{"formula": "BiAuTe", "sg": "P213, No. 198", "case": "(001)-oriented surface, 13.8 Å thin film", "xc": "r2SCAN meta-GGA", "surface energy [J m-2]": 0.3}
{"formula": "Ni12Ca2P7", "sg": "P-6, No. 174", "xc": "HSE06 hybrid DFT", "DOS near EF (about ±0.4 eV) [states/eV per atom]": 0.389}
{"formula": "Y3Pt12Ga", "sg": "P4/mmm", "case": "neutral H interstitial, 32-atom cell, from the pure elements", "xc": "r2SCAN meta-GGA", "formation energy [eV]": 0.0}
{"formula": "Bi2Ca2Sr2S", "sg": "I4/mmm, No. 139", "case": "(100)-oriented surface, 10.3 Å thin film", "xc": "r2SCAN meta-GGA", "surface energy [J m-2]": 0.6}
{"formula": "Mg7ReC12", "sg": "P1", "case": "middle pair", "xc": "r2SCAN meta-GGA", "remark": "doubtful", "E(pair) − E(isolated defects) [eV]": -0.523}
{"formula": "hexagonal FeBaO3", "xc": "r2SCAN+rVV10", "remark": "doubtful: it includes the strain energy of another functional's geometry", "heat of formation [eV/atom]": -2.3}
{"formula": "InIr2Mg", "sg": "P4/mmm, No. 123", "xc": "DFT (PBEsol)", "DOS near EF (about ±0.4 eV) [states/eV per atom]": 0.375}
{"formula": "Sn5GeSe6", "sg": "C2/m, No. 12", "case": "neutral Sn on the Se site (SnSe) (site 1 of 2), relative to the pure elements, supercell of 36 atoms", "xc": "r2SCAN meta-GGA", "remark": "doubtful: the cell's symmetry or starting geometry may have kept it from a lower structure", "formation energy [eV]": 1.6}
{"formula": "Al4PdSi", "sg": "I41/amd, No. 141", "case": "neutral Si vacancy (VSi), relative to the pure elements, supercell of 48 atoms", "xc": "PET-OMAD-S (machine-learned potential)", "formation energy [eV]": 1.0}
{"formula": "V3Cr2Ru", "sg": "P4/mmm", "case": "(101) surface, 5.5 Å film", "xc": "HSEsol", "remark": "doubtful: it includes the strain energy of another functional's geometry", "surface energy [J m-2]": 3.8}
{"formula": "Sc3PTe", "sg": "P-1, No. 2", "case": "neutral Sc vacancy (VSc) (site 1 of 3), 30-atom host supercell", "xc": "r2SCAN meta-GGA", "mean radial displacement of the defect's first coordination shell (positive outward) [Å]": 0.092, "maximum host-atom displacement Δr_max [Å]": 0.192}
{"formula": "ordered Mg0.5Cd0.5S0.75Te0.25", "sg": "Cmmm, No. 65", "case": "neutral Te vacancy (VTe), 32-atom host supercell", "xc": "r2SCAN meta-GGA", "DOS near EF (about ±0.4 eV) [states/eV per atom]": 0.069}
{"formula": "Zr3Pd4As4", "sg": "I-42m", "xc": "r2SCAN meta-GGA", "heat of formation [eV/atom]": -0.8}
{"formula": "Cu2LaMgSi2", "sg": "C2/m, No. 12", "case": "neutral Mg on the Si site (MgSi), 24-atom host supercell", "xc": "r2SCAN meta-GGA", "DOS near EF (about ±0.4 eV) [states/eV per atom]": 0.318}
{"formula": "Co3Ti", "case": "(0001) film, approx. thickness 8 Å, Ta instead of the outermost Ti", "xc": "DFT (PBEsol)", "DOS near EF (about ±0.2 eV) [states/eV per atom]": 0.914, "spin polarisation near the Fermi level [%]": -60.61, "maximum local spin moment [μ_B]": 1.207}
{"formula": "CrClBr2", "sg": "C2/m, No. 12", "xc": "rev-vdW-DF2", "cell volume per atom [Å^3/atom]": 25}